At the r2SCAN+rVV10 with HSE06 band edges level, hexagonal AlN(10-10) with a trigonal Ni2In3(10-10) overlayer (remark: this method failed a lab check: a barrier's change between two metals on one substrate) shows an Ec − EF at the interface of 3.08 eV and an EF − Ev at the interface of 2.56 eV.

According to r2SCAN+rVV10 with HSE06 band edges, cubic ScNiSb(110) with a hexagonal V2AlC(0001) overlayer (remark: this method failed a lab check: a barrier's change between two metals on one substrate) has an Ec − EF at the interface of 0.164 eV and an EF − Ev at the interface of 0.196 eV.

At the r2SCAN+rVV10 with HSE06 band edges level, Fm-3m Rh(100) on P-4m2 AlInAs2(100) [zincblende (110)], fit 2 (remark: this method failed a lab check: a barrier's change between two metals on one substrate) shows an Ec − EF at the interface of 0.958 eV and an EF − Ev at the interface of 0.440 eV.

According to r2SCAN+rVV10 with HSE06 band edges, Pm-3m ScPt3(100) on Fd-3m CoCr2O4(100) (remark: this method failed a lab check: a barrier's change between two metals on one substrate) has an Ec − EF at the interface of 2.00 eV and an EF − Ev at the interface of 1.85 eV.

At the r2SCAN+rVV10 with HSE06 band edges level, tetragonal Ba4Sb2O(001) with a MAX-phase Zr2InN(0001) overlayer (remark: this method failed a lab check: a barrier's change between two metals on one substrate) shows an Ec − EF at the interface of -0.231 eV and an EF − Ev at the interface of 1.19 eV.

According to r2SCAN+rVV10 with HSE06 band edges, rhombohedral Ba2NF(10-14) with a fcc Ag(100) overlayer (remark: this method failed a lab check: a barrier's change between two metals on one substrate) has an Ec − EF at the interface of 0.876 eV and an EF − Ev at the interface of 0.962 eV.

According to r2SCAN+rVV10 with HSE06 band edges, InSe(0001) (P63/mmc) with a 413 MAX phase AlTi4N3(0001) overlayer (remark: this method failed a lab check: a barrier's change between two metals on one substrate) has an Ec − EF at the interface of 0.571 eV and an EF − Ev at the interface of 0.551 eV.

At the r2SCAN+rVV10 with HSE06 band edges level, Fm-3m Ag(111) on P-3m1 AgScSe2(10-10) (remark: this method failed a lab check: a barrier's change between two metals on one substrate) shows an Ec − EF at the interface of 0.645 eV and an EF − Ev at the interface of 0.705 eV.